At the r²SCAN+rVV10 level, a surface Si atom (bonded to 4 Si; 1.3 Å below the surface's top heavy atom; one of 9 alike) of bare Si(111), with adatoms and rest atoms (2×2) (remark: the real surface's full reconstruction is left out) shows a shortest bond length Si-Si of 2.39 Å and a longest bond length Si-Si of 2.47 Å.